With PET-MAD-S 1.6 (machine-learned potential), we obtain for AgPSe (Pnma, no. 62) an enthalpy of formation of -0.09 eV per atom.
Calculations on PrSCl (P4/nmm) with PET-OMat-S (machine-learned potential) yield an enthalpy of formation of -2.19 eV per atom.
With optPBE-vdW, we obtain for Ni3Bi (Pm-3m, no. 221) (remark: doubtful: it includes the strain energy of another functional's geometry) an enthalpy of formation of 0.20 eV per atom.
Calculations on HfZrCoNi (Amm2) with RPA@r2SCAN yield an enthalpy of formation of -0.36 eV per atom.
With DFT (PBEsol), we obtain for CoPdNi6Ge4 (P4mm) (1 + 1 superlattice) an enthalpy of formation of -0.34 eV per atom.
With DFT-LDA, we obtain for YCu3As2 (P-3m1, no. 164) an enthalpy of formation of -0.52 eV per atom.
Calculations on L12 TaCo3 (Pm-3m, no. 221) with DFT (PBEsol) yield an enthalpy of formation of -0.27 eV per atom.
With DFT (PBEsol), we obtain for LaIrAs (I41md, no. 109) an enthalpy of formation of -1.02 eV per atom.
Calculations on cubic sodium niobate with r2SCAN meta-GGA yield an enthalpy of formation of -2.77 eV per atom. As measured, NaNbO3 (orthorhombic, Pbcm) has a formation enthalpy of -1287 kJ/mol (298 K).
With DFT-LDA, we obtain for MnB2 (manganese diboride) (P6/mmm, no. 191) (remark: not the ground state) an enthalpy of formation of -0.30 eV per atom. Experimentally, it has a formation enthalpy of -94.1 kJ/mol (hexagonal, 298.15 K).
Calculations on Hf2ZrN (Cmmm) with HSE06 hybrid DFT yield an enthalpy of formation of -0.99 eV per atom.
With DFT (PBEsol), we obtain for PbFCl-type lanthanum fluorosulfide an enthalpy of formation of -3.16 eV per atom.